| Compound | Space group | Case | Theory | Result |
|---|---|---|---|---|
| caesium hexafluorobromate | R3̄m | +0.75% biaxial strain in the (11-20) plane | r²SCAN | energy relative to the unstrained cell 0.147 meV/atom; mean in-plane stress, positive in tension 0.163 GPa |
| TiNb₄ | R3̄m | - | HSE | bulk modulus 167 GPa |